Simulation summary

HSE06 on r2SCAN geometries predicts that an O vacancy holding one H (charge 0; as H on metal; the missing O was bonded to 2 Ga and 1 Zn; nearest metals Ga at 1.6 Å, Zn at 1.8 Å, Ga at 3.0 Å, Zn at 3.3 Å and Ga at 3.4 Å) in amorphous oxide of Ga and Zn in the atomic ratio 2:1 (remark: not checked against measurements; a learned potential made the glass; this form is never the stable one in HSE06) has a standard deviation of the full EPR spectrum due to In, Ga and H hyperfine splittings of 66.4 mT, an rms EPR linewidth ΔB_rms (whole pattern, In, Ga and H hyperfine structure, top-contributing nucleus left out) of 33.4 mT and a PR_spin (fraction of cell, ≈170 atoms) of 0.041.
LAK on r2SCAN geometries predicts that an O vacancy holding one H (charge 0; as H on metal; the missing O was bonded to 2 Ga and 1 Zn; nearest metals Ga at 1.6 Å, Zn at 2.1 Å, Ga at 2.8 Å, Ga at 3.1 Å and Ga at 3.2 Å) in amorphous Ga-Zn oxide (Ga:Zn = 5:1) (remark: not checked against measurements; a learned potential made the glass; this form is never the stable one in HSE06) has a standard deviation of the full EPR spectrum due to In, Ga and H hyperfine splittings of 164.0 mT, an rms EPR linewidth ΔB_rms (whole pattern, In, Ga and H hyperfine structure, top-contributing nucleus left out) of 6.9 mT and a PR_spin (fraction of cell, ≈170 atoms) of 0.027.
LAK on r2SCAN geometries predicts that an O vacancy holding one H (charge 0; as H on metal; the missing O was bonded to 1 In and 2 Ga; nearest metals Ga at 1.9 Å, In at 2.2 Å, Ga at 2.3 Å, Ga at 3.1 Å and Ga at 3.5 Å) in amorphous oxide of In and Ga in the atomic ratio 1:5 (remark: not checked against measurements; a learned potential made the glass; this form is never the stable one in HSE06) has a standard deviation of the full EPR spectrum due to In, Ga and H hyperfine splittings of 362.9 mT, an rms EPR linewidth ΔB_rms (whole pattern, In, Ga and H hyperfine structure, top-contributing nucleus left out) of 21.4 mT and a PR_spin (fraction of cell, ≈180 atoms) of 0.039.
DFT-r2SCAN gives an O vacancy with one H 3.4 Å away (charge 0; as H on metal; the missing O was bonded to 1 Ga and 3 Zn; the metals nearest to the vacant site are Zn at 1.8 Å, Ga at 1.8 Å, Zn at 2.9 Å, Zn at 3.4 Å and Zn at 3.4 Å) in a-InGaZnO (In:Ga:Zn = 1:1:2) (remark: not checked against measurements; a learned potential made the glass; this form is never the stable one in HSE06) a standard deviation of the full EPR spectrum due to In, Ga and H hyperfine splittings of 37.3 mT, an rms EPR linewidth ΔB_rms (whole pattern, In, Ga and H hyperfine structure, top-contributing nucleus left out) of 7.1 mT and a PR_spin (fraction of cell, ≈160 atoms) of 0.047.
DFT-r2SCAN gives an O vacancy holding one H (charge 0; as H on metal; the missing O was bonded to 2 In and 1 Ga; nearest metals Ga at 1.8 Å, In at 2.3 Å, Zn at 2.9 Å, In at 3.0 Å and Ga at 3.1 Å) in amorphous InGaZnO4 of low density (4.75 g/cm³) (remark: not checked against measurements; a learned potential made the glass; this form is never the stable one in HSE06) a standard deviation of the full EPR spectrum due to In, Ga and H hyperfine splittings of 749.7 mT, an rms EPR linewidth ΔB_rms (whole pattern, In, Ga and H hyperfine structure, top-contributing nucleus left out) of 24.6 mT and a PR_spin (fraction of cell, ≈170 atoms) of 0.019.
HSE06 on r2SCAN geometries predicts that an O vacancy holding one H (charge 0; as H on metal; the missing O was bonded to 2 Ga and 1 Zn; nearest metals Ga at 1.8 Å, Ga at 1.8 Å, Ga at 3.5 Å, Zn at 3.6 Å and Zn at 3.6 Å) in amorphous Ga-Zn oxide (Ga:Zn = 1:1) (remark: not checked against measurements; a learned potential made the glass; this form is never the stable one in HSE06) has a standard deviation of the full EPR spectrum due to In, Ga and H hyperfine splittings of 175.3 mT, an rms EPR linewidth ΔB_rms (whole pattern, In, Ga and H hyperfine structure, top-contributing nucleus left out) of 7.1 mT and a PR_spin (fraction of cell, ≈160 atoms) of 0.022.
LAK on r2SCAN geometries gives an O vacancy holding one H (charge 0; as H on metal; the missing O was bonded to 1 In and 2 Ga; nearest metals Ga at 1.7 Å, In at 2.2 Å, Ga at 2.4 Å, Ga at 3.4 Å and Ga at 3.8 Å) in a-InGaZnO (In:Ga:Zn = 2:3:1) (remark: not checked against measurements; a learned potential made the glass; this form is never the stable one in HSE06) a standard deviation of the full EPR spectrum due to In, Ga and H hyperfine splittings of 101.9 mT, an rms EPR linewidth ΔB_rms (whole pattern, In, Ga and H hyperfine structure, top-contributing nucleus left out) of 71.2 mT and a PR_spin (fraction of cell, ≈170 atoms) of 0.043.
LAK on r2SCAN geometries gives an O vacancy with one H 3.2 Å away (charge 0; as H on metal; the missing O was bonded to 4 In; the metals nearest to the vacant site are In at 1.9 Å, In at 2.0 Å, In at 2.4 Å, In at 3.8 Å and In at 3.8 Å) in amorphous In-Ga oxide (In:Ga = 3:1) (remark: not checked against measurements; a learned potential made the glass; it may ionize in a larger cell; this form is never the stable one in HSE06) a standard deviation of the full EPR spectrum due to In, Ga and H hyperfine splittings of 429.9 mT, an rms EPR linewidth ΔB_rms (whole pattern, In, Ga and H hyperfine structure, top-contributing nucleus left out) of 54.4 mT and a PR_spin (fraction of cell, ≈180 atoms) of 0.049.
HSE06 on r2SCAN geometries gives an O vacancy with one H 2.7 Å away (charge 0; as H on metal; the missing O was bonded to 1 In and 3 Zn; the metals nearest to the vacant site are Zn at 1.9 Å, Zn at 2.0 Å, In at 2.2 Å, Zn at 2.2 Å and Zn at 3.1 Å) in a-InGaZnO (In:Ga:Zn = 5:1:6) (remark: not checked against measurements; a learned potential made the glass; it may ionize in a larger cell; this form is never the stable one in HSE06) a standard deviation of the full EPR spectrum due to In, Ga and H hyperfine splittings of 40.7 mT, an rms EPR linewidth ΔB_rms (whole pattern, In, Ga and H hyperfine structure, top-contributing nucleus left out) of 31.0 mT and a PR_spin (fraction of cell, ≈160 atoms) of 0.086.